Computed values

Crystal  Case  Method  Remark  avg. reaction energy, zero to current coverage [eV]
Cl-adsorbed AlN(10$\bar{1}$0) (θ = 6.5 Cl/nm², initially adsorbate-free surface)  reaction HCl(g) → Cl(surface) + 1/2 H2(g), simulation cell with a 0.93 nm² cross-section parallel to the surface  rev-vdW-DF2//r²SCAN+rVV10  not checked against measurements; a rebuilt layer, which a real surface needn't reach  -1.29
initially unmodified, bare monoclinic HfO$_{2}$($\bar{1}$11) in which 0.8 O per square nanometre have each given way to 2 F  reaction O(surface) + F2(g) → 2 F(surface) + 1/2 O2(g), simulation cell with a 1.31 nm² cross-section parallel to the surface  rev-vdW-DF2//r²SCAN+rVV10  not checked against measurements  -5.37
rearranged form of bare C54-TiSi2(001), after adsorbing 7.7 Cl per nm²  reaction HCl(g) → Cl(surface) + 1/2 H2(g), simulation cell with a 1.57 nm² cross-section parallel to the surface  RPBE//r²SCAN+rVV10  not checked against measurements; a rebuilt layer, which a real surface needn't reach  -0.98
α-Al$_{2}$O$_{3}$(0001) (initially bare) after replacement of 0.7 O/nm² with 2 Cl per O  reaction O(surface) + Cl2(g) → 2 Cl(surface) + 1/2 O2(g), simulation cell with a 1.37 nm² cross-section parallel to the surface  RPBE//r²SCAN+rVV10  not checked against measurements  -1.45